First-principles data

At the r2SCAN level, a (11-20)-oriented HgMgTe2 surface (space group R3m, rhombohedral) (6.9 Å thin film) shows an electron affinity of 3.88 eV.
At the rVV10 level, an isolated sheet of orthorhombic SiP2 (space group Pnma, orthorhombic) (2 ML) shows an electron affinity of 4.34 eV.
According to MS0, a (11-20)-oriented SrCrF6 surface (space group R-3m, rhombohedral) (7.1 Å thin film) has an electron affinity of 7.06 eV.
According to PBEsol, a (11-20)-oriented CuInO3 surface (space group R3m, rhombohedral) (6.8 Å thin film) has an electron affinity of 5.62 eV.
According to r2SCAN, the (010) surface of InGaAs2 (space group Pmc21) (21.6 Å film) has an electron affinity of 4.26 eV.
According to HSE06, a (10-10)-oriented Cd2ZnSe3 surface (space group P31m, trigonal) (6.3 Å thin film) has an electron affinity of 3.64 eV.
According to sX-LDA, a sheet of Hf2SnSe6 has an electron affinity of 5.92 eV.
At the PBEsol level, a (100)-oriented PbSnO3 surface (space group C2/m, monoclinic) (12.5 Å thin film) shows an electron affinity of 4.40 eV.
According to PBEsol, a (11-20)-oriented RbErO2 surface (space group R-3m, rhombohedral) (5.2 Å thin film) has an electron affinity of 2.50 eV.
According to HISS, a (100)-oriented Al6P5Sb surface (space group C2, monoclinic) (17.7 Å thin film) has an electron affinity of 4.28 eV.
According to HSE06, an isolated sheet of SnBr2 (space group P-3m1, trigonal) (1-layer slab) has an electron affinity of 3.99 eV.
At the HSEsol level, I_V[0] in a sheet of MgVI4 (36 atoms per supercell) shows an electron affinity of 5.14 eV.